Simulation summary

| Formula | System | Theory | ²⁵Mg nuclear quadrupole coupling constant [MHz] | Local spin population from Voronoi analysis [electrons] |
|---|---|---|---|---|
| GaN (gallium nitride) | calcium-for-gallium substitution complexed with a magnesium-for-gallium substitution, charge -1, spin 1/2, about Cs symmetry, nucleus: Mg with 4 N at 2.01 to 2.09 Å, part of the defect, 2.09 Å from the atom with the most spin | r2SCAN on HSE06 geometries | 10.4 | -0.001 |